Within r2SCAN meta-GGA, hydrogen interstitial close to the amorphous La$_{2}$O$_{3}$/amorphous HfO$_{2}$ interface (d = 1.2 Å from interface 1 into a-La$_{2}$O$_{3}$, bonding: 1 O (q = +1), 3 La (q = -1)) (remark: one site in one model; shallow levels aren't counted; includes a wider rearrangement of the stack) is found to have a stable charge with the Fermi level at the VBM of amorphous La2O3 of 1 e and a stable charge with the Fermi level at the CBM of amorphous La2O3 of -1 e.